First-principles data

crystal	symmetry	case	functional	remark	lowest resonance frequency of phonon scattering from scattering phase shifts, sharp and broad resonances alike [THz]
4H-SiC	P63mc	La on Si's site, 4H polytype, quasi-cubic (k) Si site, charge -1	PBEsol (partly with r2SCAN force constants) + T-matrix	not checked against measurements; the defect's scattering is probably a little low; a charged defect's resonance can depend on the cell's size; from a small supercell, whose images affect the defect strongly	2.7